{"compound": "Ge31Si", "space_group": "P-42m, tetragonal", "method": "HSE06, with r2SCAN's spin-orbit correction", "calculated band gap in the photodiode [eV]": 0.68}
{"compound": "Mg2PdCuSnSb", "space_group": "R3m, rhombohedral", "method": "r2SCAN+rVV10, for the best-conducting or the mean polarisation", "energy of the lowest plasmon for the best-conducting or the mean polarisation [eV]": 2.11}
{"compound": "CaGe2S2", "space_group": "P-3m1, trigonal", "method": "PBEsol", "net moment [μB per atom]": 0.00}
{"compound": "MnGeO4", "space_group": "Cmmm, orthorhombic", "method": "r²SCAN", "largest atomic moment [μB]": 2.46, "magnetisation [T]": 0.00, "lead of parallel spins over the best other order [meV per magnetic atom]": -11}